Simulation summary

a freestanding (111)-oriented ZrO2 thin film 2 cation layers thick, cut from the ferroelectric orthorhombic Pca2_1 phase (P along c, adsorption of 1 OH⁻ on the P+ surface and 1 H⁺ on the P− surface per 46 Å²) was studied in r2SCAN+rVV10 (remark: not checked against measurements), where its ratio of mid-film to bulk polar displacement along the bulk polar direction equals 103 %, its absolute in-plane polar displacement of the cations with respect to the anions at mid-film equals 0.230 Å and its polar displacement of cations relative to anions at the film center, toward the positive surface equals 0.191 Å.

Within r2SCAN+rVV10, a free-standing (111) film of 8 cation layers cut from polar orthorhombic (Pca21) Hf0.5Zr0.5O2 (polar axis c, Hf and Zr in alternate planes, with 1 × (OH⁻ added on the positive face and H⁺ added on the negative face) per 45 Å² cell) (remark: not checked against measurements) is found to have a ratio of mid-film to bulk polar displacement along the bulk polar direction of 104 %, an absolute in-plane polar displacement of the cations with respect to the anions at mid-film of 0.242 Å and a polar displacement of cations relative to anions at the film center, toward the positive surface of 0.177 Å.

Within r2SCAN+rVV10, a free-standing (001) film of 6 cation layers cut from polar orthorhombic (Pca21) HfO2 (polar axis c, at -3% biaxial strain, with 1 × (OH⁻ added on the positive face and H⁺ added on the negative face) per 25 Å² cell) (remark: not checked against measurements) is found to have a ratio of mid-film to bulk polar displacement along the bulk polar direction of 103 %, an absolute in-plane polar displacement of the cations with respect to the anions at mid-film of 0.009 Å and a polar displacement of cations relative to anions at the film center, toward the positive surface of 0.314 Å.

Within r2SCAN+rVV10, a wurtzite ZnO (11-20) slab model (space group P63mc, 10 cation layers, no substrate) (HF coverage of 1 per 29 Å² on each side) (remark: not checked against measurements) is found to have a ratio of mid-film to bulk polar displacement along the bulk polar direction of 100 %, an absolute in-plane polar displacement of the cations with respect to the anions at mid-film of 0.624 Å and a magnitude of the out-of-plane cation off-centering relative to the anions at the slab center of 0.000 Å.